Computed values

Q: What does LDA give for cadmium bismuth telluride (CdBi4Te7) [P-3m1] (remark: doubtful: the gap is so narrow that the bands may be inverted)?
A: The hole mass (harmonic mean over directions) is 0.146 m_e.

Task: estimate the PBE result for a 2D form of Bi2Sb2SeTe5 (remark: doubtful).
Answer: hole mass (harmonic mean over directions) 1.001 m_e

Task: estimate the WC result for Ge3STe2 [P-3m1] (remark: doubtful: the gap is so narrow that the bands may be inverted).
Answer: hole mass (harmonic mean over directions) 0.018 m_e

Q: What does r²SCAN give for rubidium scandium hafnium oxide (RbScHf2O6) [Amm2] (under an applied pressure of 5 GPa)?
A: The hole mass (harmonic mean over directions) is 1.734 m_e.

Q: What does MS2 give for Li2TaNbO6 [P4/m]?
A: The hole mass (harmonic mean over directions) is 1.741 m_e.

Task: estimate the LAK result for Y2InGaO6 [R3] (at 12 GPa) (remark: doubtful).
Answer: hole mass (harmonic mean over directions) 2.548 m_e

Q: What does PBE give for InAl2BN4 [Pm] (in the GaAl2BN4 lattice)?
A: The hole mass (harmonic mean over directions) is 0.911 m_e.

Q: What does PBE+D3 give for magnesium zinc oxide (MgZnO2) [P3m1] (uniaxial strain ∥ [11-20]: -2.25%)?
A: The hole mass (harmonic mean over directions) is 0.845 m_e.